Simulation summary

Cd2GaAlSb2Te2 (space group Pm), bands: hse06, direction: fastest, kelvin: 300, field: 100, length: 50, height: 0.6 / ensemble Monte Carlo (on r2SCAN's valleys corrected by HSE06, with an input set by hand) (remark: with an input chosen by hand) / maximum drift velocity of electrons 1.62 10⁷ cm/s / field at which electrons reach 90% of their maximum velocity 5.6 kV/cm / field at the electrons' peak velocity 7.8 kV/cm / fall of the electrons' velocity between the field of its maximum and twice that field 23 % / drift velocity of electrons at 100 kV/cm 0.55 10⁷ cm/s / mean energy of electrons at 100 kV/cm 1.258 eV
Nb5Ta3Al8Sr16O48 (space group #123) / Meep, on r2SCAN with the gap of HSE06 / wire-grid extinction ratio at 193 nm 49.1 dB / wire-grid transmittance at 193 nm 27 %
Tc3Mo2V3 (space group #47) / DFT (r2SCAN) / phonon-limited resistivity at 300 K along the best direction in r2SCAN 7.30 μΩ cm / ratio of the highest to the lowest resistivity by direction in r2SCAN 1.20 / phonon-limited resistivity at 77 K by Ziman's formula in r2SCAN 0.76 μΩ cm / rise of the phonon-limited resistivity with temperature at 300 K in r2SCAN 0.390 % per K / Drude lifetime of the electrons at 300 K in r2SCAN 21.1 fs / plasma energy in r2SCAN 5.47 eV
Be2AcSmO5(10-1) surface (space group #5) / DFT (r2SCAN) / surface energy 1.16 J/m²
Se2S (space group #14), temperature: 300 / r2SCAN+rVV10 / lattice thermal conductivity along c at 300 K by the Boltzmann equation in r2SCAN 0.60 W/(m K)
Cu4Si (space group #198) / DFT (r2SCAN) / energy of formation -0.08 eV per atom
HfZr2TiPt4 (space group P1) / linear response in PBEsol / electron-phonon coupling λ 0.31
Ti3Ta3C4N2 (space group P-3m1) / DFT (r2SCAN) / density 10.10 g/cm³ / energy above competing phases 29 meV/atom / cohesive energy 7.66 eV/atom / states at Fermi level 0.36 per eV per atom
Sn2Zn2Sb3P (space group #5) / r2SCAN+rVV10 / shear modulus 30 GPa / Young's modulus 77 GPa
Al2CoNb5 (space group #140) / DFT (PBEsol) / bulk modulus 171 GPa
Ta2ZnO6 (space group #44) / r2SCANh / energy of formation -2.76 eV per atom
Ga3ScO6 (space group #146), carriers: electrons / full matrix elements in PBEsol, on HSE06's bands / electron mobility from full matrix elements 270 cm²/(V s)
Li2CaO (space group P3m1), no spin / DFT (r2SCAN) / density 1.53 g/cm³ / cohesive energy 3.54 eV/atom / states at Fermi level 0.25 per eV per atom
AlBe9Co2 (space group #115) / linear response in r2SCAN / electron-phonon coupling λ in r2SCAN 0.24
RaUO4 (space group Pbcm) / r2SCAN+U / volume 16.9 Å³ per atom
Al2NiDy2Sr4O11 (space group #12), non-spin-polarized / DFT (r2SCAN) / energy of formation -3.17 eV per atom
TcReTiTe (space group #129) / DFT (r2SCAN) / bulk modulus 226 GPa
IrHo2(001) surface (space group #62) / DFT (r2SCAN) / work function 2.94 eV
Be5Ti4Si3 (space group #10) / DFT (PBEsol) / phonon-limited resistivity at 300 K along the best direction 16.00 μΩ cm / ratio of the highest to the lowest resistivity by direction 1.84 / phonon-limited resistivity at 77 K by Ziman's formula 1.04 μΩ cm / rise of the phonon-limited resistivity with temperature at 300 K 0.448 % per K / Drude lifetime of the electrons at 300 K 34.7 fs / plasma energy in PBEsol 2.63 eV
ZrSn3O8 (space group Pmn21) / DFT (r2SCAN) / share of the positive part of the expansion at 300 K that modes with a negative Grüneisen parameter cancel, by r2SCAN 16 % / mean linear thermal expansion at 300 K in the full quasi-harmonic approximation by r2SCAN 3.4 10⁻⁶/K
δ′-NbN(20-21) surface / DFT (r2SCAN) / surface energy 2.47 J/m²
In2HgSe2 (space group #166) / r2SCAN+rVV10 / calculated band gap 0.22 eV
LiSiP3 (space group #113) / hybrid DFT (HSE06) / calculated least direct gap 1.50 eV / density 2.25 g/cm³
Mg20SiAs12 (space group #204) / Meep, on r2SCAN with the gap of HSE06 / wire-grid extinction ratio at 248 nm 31.5 dB / wire-grid transmittance at 248 nm 49 %
SrHg2Bi2 (space group I41/amd) / DFT (r2SCAN) / net moment 0.00 μB per atom
V2C(201) surface (space group #62) / DFT (r2SCAN) / surface energy 3.16 J/m²
monoclinic V6C5 (space group #12) / DFT (r2SCAN) / density 5.70 g/cm³ / energy above competing phases -22 meV/atom / cohesive energy 6.67 eV/atom / states at Fermi level 0.56 per eV per atom
Na4ScAs (space group P4/nmm), (111) surface / DFT (r2SCAN) / surface energy 0.35 J/m²
SiPF7 (space group Pmn21) / r2SCAN+rVV10 / energy of formation -3.00 eV per atom
VLiS2 (space group #194) / HSE06, on the structure from r2SCAN+rVV10 / electronic permittivity in HSE06 9.95
Sc3O2S2 (space group #166) / r2SCAN+rVV10 / density 3.73 g/cm³ / energy above competing phases 27 meV/atom / cohesive energy 6.50 eV/atom / states at Fermi level 0.42 per eV per atom
Mg2Eu2Sr3BaSi4O16 (space group #13) / DFT (r2SCAN) (remark: the magnetic order is undecided) / largest atomic moment 6.70 μB / magnetisation 0.45 T / lead of parallel spins over the best other order 0.0 meV per magnetic atom